Calculated properties

Formula & Case & Functional & Remark & Energy of the initial state relative to the neutral dangling bond alone, H2 in the gas and a hole at the valence edge of Si0.5Ge0.5 [eV] & Energy of the transition state relative to the neutral dangling bond alone, H2 in the gas and a hole at the valence edge of Si0.5Ge0.5 [eV] & Energy of the final state relative to the neutral dangling bond alone, H2 in the gas and a hole at the valence edge of Si0.5Ge0.5 [eV] \\
\hline
a Ge dangling bond (backed by two Si and one Ge) near the interface of SiO2 on relaxed Si0.5Ge0.5(001) & 0.9 Å into the Si0.5Ge0.5 from interface 1, total charge +1, reaction: Ge-H + H in a bond of the channel → bare Ge + H2 & HISS & one path at one site in one model; the same calculation in HSE06 missed its lab check & -0.60 & 0.75 & 0.18 \\